We ran HSE06 ΔSCF on r2SCAN+rVV10 geometries on an N atom (in NH2; bonded to 2 H, and to O of the surface; accepting an H bond from O, donating an H bond to O) of reacted NH (turned into NH2 (with H from the slab, on O)) on α-cristobalite SiO2(101) surface with 4.9 single silanol groups per nm² (at a coverage of 0.61/nm²) (remark: not checked against measurements; other products may be lower) and found that its N 1s chemical shift referenced to the nitrogen atom bonded to 3 H in the free NH3 molecule is 1.42 eV.

When an N atom (in F4H3MoN2; bonded to H, N and Mo) of the adsorbed product of the step N-MoF5* + N2H4 → N-MoF4(NHNH2)* + HF (earlier: MoF6 binds at N-H and loses F as HF) on (0001) surface of β-Si3N4 with NH2 and NH coverages of 6.0 and 6.0 nm⁻² (at a coverage of 0.67/nm²) is calculated with r2SCAN ΔSCF on r2SCAN+rVV10 geometries (remark: not checked against measurements; the product may have lower forms; less sure, as electrons probably drifted into a level that the hole pulls down), the N 1s XPS chemical shift referenced to the N atom bonded to N and 2 H in the free N2H4 molecule is -2.91 eV and the core-hole screening contribution to the N 1s binding energy shift with respect to N bound to 2 H and another N in gaseous N2H4 is -3.02 eV.